Task: estimate the transition-state theory on r2SCAN+rVV10 result for dichlorobis(cyclopentadienyl)hafnium adsorbed on a full inhibitor layer of aniline (bound by aniline + OH* → C6H6N* + H2O; 4.2 per nm²), less one molecule per cell, on amorphous HfO2 with 6.7 OH per nm² (1.19 nm² cell) (remark: not checked against measurements; one patch of a glass that a learned potential made; with estimated vibrations).
Answer: Arrhenius activation energy of molecular desorption (250 °C) 0.79 eV, log10 of the prefactor of molecular desorption in s⁻¹ (250 °C) 17.6, log10 of the rate constant of molecular desorption in s⁻¹ (150 °C) 8.2, log10 of the rate constant of molecular desorption in s⁻¹ (250 °C) 10.0 and log10 of the rate constant of molecular desorption in s⁻¹ (350 °C) 11.2

Task: estimate the transition-state theory on r2SCAN+rVV10 result for the reaction Ru(tmm)(CO)3 → Ru(tmm)(CO)2* + CO* (Ru(tmm)(CO)3 = tricarbonyl(trimethylenemethane)ruthenium) at a full inhibitor layer of 3-hexyne (bound by hexyne → C6H9* + ½ H2; 2.8 per nm²) on bare TiN(100) (1.78 nm² cell, gas at 10 Pa) (remark: not checked against measurements; from a constrained structure, not a true saddle; its electronic state is in doubt; the product can fall back, so it assumes a further step that takes 1 s; with estimated vibrations).
Answer: log10 of the net rate per site in s⁻¹, ignoring competing reactions (150 °C) -19.9, log10 of the net rate per site in s⁻¹, ignoring competing reactions (250 °C) -18.7 and log10 of the net rate per site in s⁻¹, ignoring competing reactions (350 °C) -17.9

Task: estimate the harmonic transition-state theory on optB88-vdW//rev-vdW-DF2 result for the reaction CH3I* → CH3* + I* on Si-terminated TaSi2(10-12) (remark: the same calculation in rev-vdW-DF2 missed its lab check on barriers; the surface itself rearranges).
Answer: log10 of the backward rate constant in s⁻¹ (300 °C, per site at unit coverages) -5.4

Task: estimate the PBE0-D3(BJ) result for gaseous SiH3(SMe).
Answer: Si-H distance (centre to ligand) 1.482 Å, Si-S distance (centre to ligand) 2.125 Å, intrinsic atomic orbital charge on the central Si 0.56 e and Bader charge on the central Si 2.68 e

Q: What does r2SCAN on HSE06 geometries give for Al at the Ti position in antiferrodistortive TiSrO3 (charge 0, spin 1/2, about C1 symmetry, nucleus: Ti with 6 O at 1.82 to 2.16 Å, 2.16 Å from the atom with the most spin) (remark: this charge is never the stable one; some of the distortion may be the host's own; in a test radical the isotropic part was over 25% off the all-electron value)?
A: The isotropic ⁴⁷Ti hyperfine coupling a is 2.88 MHz and the axial ⁴⁷Ti hyperfine coupling b (A∥ = a + 2b) is -0.17 MHz.

Task: estimate the RPBE//rev-vdW-DF2 result for *SiBr2N(CH3)2 → *SiBrN(CH3)2 + *Br on t-WSi2(112) (tetragonal phase, Si-terminated) (remark: not checked against measurements).
Answer: reaction energy (each species adsorbed separately) -0.40 eV

Q: What does RPBE on r2SCAN geometries give for Sn at the Al position in AlRu in Pm-3m, cubic (rich limits set by the pure elements or spontaneous vacancies, ignoring other compounds) (remark: not checked against measurements)?
A: The solution energy (Ru-rich, Sn from bulk Sn) is 0.02 eV and the solution energy (Al-rich, Sn from bulk Sn) is 1.29 eV.

Q: What does HSE06 ΔSCF on r2SCAN geometries give for an O atom (neighbours Zn at 1.99 Å (which has 4 O), In at 2.17 Å (5 O), In at 2.28 Å (6 O), In at 2.38 Å (6 O); 2.6 Å from the defect) at an O vacancy (charge +2; the missing O was bonded to 3 In; nearest metals In at 2.4 Å, In at 2.6 Å, In at 2.9 Å, In at 2.9 Å and Zn at 3.2 Å) in a-InGaZnO (In:Ga:Zn = 10:1:1) (remark: not checked against measurements; a learned potential made the glass; without the cell's charged background, about 0.2 eV higher per unit of positive charge)?
A: The core-level O 1s binding-energy shift (relative to its element's mean in the defect-free film) is 0.44 eV.

Task: estimate the RPBE//rev-vdW-DF2 result for the reaction CHNH2* → CHNH* + H* on Si-terminated hexagonal MoSi2(10-11).
Answer: activation barrier from the adsorbed reactant 1.08 eV

Task: estimate the ωB97M-V//ωB97X-D3(BJ) result for the product complex of the gas-phase reaction Ru(EtCp)(dmpd) + SiH(NH2)3 → RuH(dmpd) + Si(NH2)3(cyclo[C(CH2CH3)CHCHCHCH]) (singlet; second reactant: a molecular model of a hydride on nitride; surface modeled: silicon nitride; dmpd: 2,4-dimethylpentadienyl) (remark: not checked against measurements).
Answer: enthalpy at 298 K relative to the separated reactants 74.7 kJ/mol

Q: What does optB88-vdW//rev-vdW-DF2 give for O loss from adsorbed MoO2 to give MoO* and O* on β-Mo2N(001) with Mo/N termination (remark: the same calculation in rev-vdW-DF2 missed its lab check)?
A: The activation barrier from the adsorbed reactant is 1.82 eV.

Q: What does r2SCAN ΔSCF on r2SCAN+rVV10 geometries give for a surface Ir atom (bonded to 9 Ir, and to C of the adsorbate; 0.1 Å above the adsorbate-free surface's top heavy atom; one of 2 alike) beside the adsorbed product of the step CoCp(CO)2 → Co(C5H5)(CO)* + CO* on clean (111) surface of iridium (coverage 0.98 per nm²) (remark: its lab check passed, but had no case like this; the product may have lower forms)?
A: The core-level Ir 4f7/2 binding energy (from the Fermi level, calibrated to one measured line) is 60.42 eV, the core-level Ir 4f7/2 binding-energy shift (relative to the substrate's own line) is -0.39 eV, the initial-state part of the Ir 4f7/2 shift (relative to the substrate's own line) is -0.45 eV and the final-state (screening) part of the Ir 4f7/2 shift (relative to the substrate's own line) is 0.06 eV.

Q: What does LDA + Kubo-Greenwood on PBEsol geometries give for HfAl in the amorphous state (melt-quenched, atoms at rest) (remark: the same calculation in r2SCAN missed its lab check on glasses; a learned potential made the glass)?
A: The residual resistivity is 184 μΩ cm.

Task: estimate the r2SCAN+rVV10//rev-vdW-DF2 result for SiH3OH* on mixed Ru/Si-terminated RuSi(110) (CsCl structure) (remark: the same calculation in rev-vdW-DF2 missed its lab check on binding energies).
Answer: harmonic free energy of adsorption at 10 Pa (200 °C) -0.74 eV, harmonic free energy of adsorption at 10 Pa (300 °C) -0.48 eV and harmonic free energy of adsorption at 10 Pa (400 °C) -0.22 eV

Q: What does r2SCAN+rVV10 give for (Lu, Nb)-codoped t-HfO2 (P42/nmc) with dopants on 6.25% and 6.25% of cation sites, respectively (stress-free, one quasi-random Hf28Lu2Nb2O64 cell) (remark: the tetragonal cell is distorted, and is tetragonal only on average)?
A: The mean Bader charge of Lu is 2.24 e, the mean Bader charge of Hf is 2.74 e, the mean Bader charge of Nb is 2.84 e and the mean Bader charge of O is -1.36 e.

Q: What does HSE06-D3(BJ)//r2SCAN+rVV10 give for the reaction tBuCOOH → O2CtBu* + H* (by O-H scission, opening one of the surface's Si-N bonds; tBuCOOH = pivalic acid) on amorphous Si3N4 with 4.3×10¹⁴ cm⁻² NH2 and 4.3×10¹⁴ cm⁻² NH (1.16 nm² cell) (remark: r2SCAN+rVV10 missed its lab check on barriers; its edge-sharing tetrahedra may be unusually reactive; one patch of a glass that a learned potential made; the slab has a lower form)?
A: The activation barrier (from the adsorbed state) is 0.48 eV and the transition-state energy (relative to the separated reactants) is -0.61 eV.

Q: What does r2SCAN on r2SCAN+rVV10 geometries give for a surface Ru atom (bonded to 9 Ru, and to O of the adsorbate; level with the adsorbate-free surface's top heavy atom) beside reacted WOCl4 (split into Cl3OW (on Ru) and Cl (on Ru)) on bare Ru(0001) (coverage 0.99 per nm²) (remark: other products may be lower)?
A: The Bader charge of Ru (ground state) is 0.15 e and the Bader charge of Ru (with the core hole, counting its charge) is -0.15 e.

Task: estimate the ωB97M-V//ωB97X-D3(BJ) result for the gas-phase unimolecular decomposition of the NbOCl3 cation to NbOCl2 + Cl⁺ (remark: not checked against measurements).
Answer: dissociation energy at 0 K 5.74 eV

Task: estimate the HSE06 result for H_i near the a-Al2O3/a-InGaZnO4 interface (4.7 Å into the amorphous InGaZnO4 from interface 1, bonded to 1 O at charge +1, bonded to 1 In + 1 Zn at charge -1, Fermi level at the VBM of amorphous InGaZnO4, against H2 molecules) (remark: one site in one model; includes a wider rearrangement of the stack; not converged with the cell's size; not checked against measurements).
Answer: formation energy (charge +1) -3.51 eV

Q: What does r2SCAN give for an In atom (bonded to 5 O; to 6 O without the defect; 2.74 Å from the defect) at interstitial H (charge -1; as H on metal; nearest metals In at 1.7 Å, Zn at 2.7 Å, In at 2.7 Å, Zn at 3.9 Å and Ga at 3.9 Å) in low-density a-InGaZnO4 (ρ = 5.53 g/cm³) (remark: such values missed their lab check, which had only other elements; a learned potential made the glass; usually not the lowest form at this charge; includes a lasting rearrangement of the glass; the sign means little, as η is near 1)?
A: The quadrupole coupling C_Q of ¹¹⁵In is -198 MHz and the field-gradient asymmetry η is 0.96.

Q: What does RPBE ΔSCF on r2SCAN+rVV10 geometries give for a C atom (bonded to O and Co; one of 6 alike) of gaseous dicobalt hexacarbonyl tert-butylacetylene (CCTBA) (isolated molecule)?
A: The core-level C 1s binding energy (from the vacuum level, calibrated to one measured line) is 292.82 eV and the core-level C 1s binding-energy shift (relative to C bonded to 4 H in gaseous CH4) is 1.98 eV.

Q: What does scalar-relativistic r2SCAN give for the fluorine–chlorine neutral-atom pair in isolation (lowest electronic state found, relative to the separate atoms) (remark: not checked against measurements)?
A: The interaction energy (1.4 Å apart) is -1.491 eV and the interaction energy (1.5 Å apart) is -2.378 eV.

Task: estimate the PBE0-D3(BJ)//ωB97X-D3(BJ) (ωB97X-V for some structures) result for the gas-phase reaction MoOCl4 + SiF(OH)(OSiH3)2 → Mo(OSiF(OSiH3)2)(OH)Cl4 (second reactant: a molecular model of a silanol beside a fluoride; surface modeled: silica) (remark: not checked against measurements).
Answer: activation enthalpy at 298 K (from separated reactants, singlet path) 81.3 kJ/mol

Task: estimate the rev-vdW-DF2 result for N2 adsorbed on the SiCl-precovered (9.4 nm⁻²), Co/Si-terminated CoSi(100) surface (1.17 nm² cell).
Answer: N-N bond length within the adsorbate 1.10 Å

Task: estimate the r2SCAN-D4//ωB97X-D3(BJ) result for the gas-phase ion-pair formation e⁻ + Rh(allyl)3 → Rh(allyl)2⁺ + allyl⁻ + e⁻ (remark: not checked against measurements).
Answer: thermochemical threshold energy at 0 K 7.91 eV

Q: What does PBEsol give for Sn on Al's site in AlSb in F-43m (charge +1)?
A: The on-site force constant of Sn (in any direction) is 8.6 eV/Å².

Q: What does r2SCAN give for Be2Zr in P6/mmm, hexagonal (remark: not checked against measurements; the lattice has imaginary phonons at 295 K in one or more functionals)?
A: The Fermi surface area summed over both spins is 31.4 Å⁻², the mean Fermi velocity is 4.87 ×10⁵ m/s and the density of states at the Fermi level is 0.558 states/(eV atom).

Q: What does ωB97M-V//ωB97X-D3(BJ) give for the gas-phase reaction MoOF4 + Si(NH2)(OSiH3)3 → Mo(OSi(OSiH3)3)(NH2)F4 (second reactant: a molecular model of an amino group on oxide; surface modeled: silicon oxynitride)?
A: The Eckart tunneling factor at the highest transition state (100 °C) is 1.1, the Eckart tunneling factor at the highest transition state (200 °C) is 1, the Eckart tunneling factor at the highest transition state (300 °C) is 1 and the Eckart tunneling factor at the highest transition state (400 °C) is 1.

Q: What does r2SCAN give for a Zn atom (bonded to 4 O; 2.49 Å from the defect) at interstitial H (charge +1; as a hydroxyl; nearest metals Zn at 2.3 Å, Zn at 2.4 Å, Zn at 2.5 Å, Zn at 2.8 Å and Zn at 3.2 Å) in amorphous Ga-Zn oxide (Ga:Zn = 1:1) (remark: not checked against measurements; a learned potential made the glass; without the cell's charged background, about 0.2 eV higher per unit of positive charge; with the core hole its sign may differ)?
A: The initial-state Zn 1s binding-energy shift (relative to its element's mean in the defect-free film) is 0.15 eV and the initial-state Zn 1s binding-energy shift (relative to the same atom without the defect) is 0.48 eV.

Q: What does PBEsol + defect scattering theory give for off-center N on Pt's site in PtSi in Pnma (remark: not checked against measurements; the crystal distorts easily, so it may depend on the cell)?
A: The residual resistivity in the dilute limit (averaged over directions) is 41.0 μΩ cm per at.%, the residual resistivity in the dilute limit (along a) is 35.6 μΩ cm per at.%, the residual resistivity in the dilute limit (along b) is 37.2 μΩ cm per at.% and the residual resistivity in the dilute limit (along c) is 50.0 μΩ cm per at.%.

Task: estimate the r2SCAN result for S on N's site next to interstitial H in wurtzite GaN in P63mc (charge 0, Cs symmetry, atom: the defect's H, with 3 Ga as neighbours).
Answer: single-atom (Einstein) wavenumber (stiffest axis, with all other atoms held) 1870 cm-1, single-atom (Einstein) wavenumber (middle axis, with all other atoms held) 1338 cm-1 and single-atom (Einstein) wavenumber (softest axis, with all other atoms held) 1189 cm-1

Q: What does scalar-relativistic r2SCAN give for an isolated pair of neutral Co and Sr atoms (lowest electronic state found, relative to the separate atoms) (remark: not checked against measurements)?
A: The interaction energy (0.25 Å apart) is 10458.2 eV, the interaction energy (0.3 Å apart) is 6891.7 eV, the interaction energy (0.35 Å apart) is 4564.5 eV, the interaction energy (0.4 Å apart) is 3158.1 eV, the interaction energy (0.45 Å apart) is 2269.0 eV and the interaction energy (0.5 Å apart) is 1657.8 eV.